Simulation summary

r²SCAN+rVV10 predicts that the reaction O-AsCl2* + H2O → O-AsCl(OH)* + HCl (co-reactant's ligand exchange; following O-H* + AsCl3 → O-AsCl2* + HCl; the grafted As is bonded to one O of the surface) on α-cristobalite SiO2(101) with 4.9 single silanols per nm² (1.63 nm² cell) has an equilibrium length of the product's newly created As-O bond of 1.76 angstrom.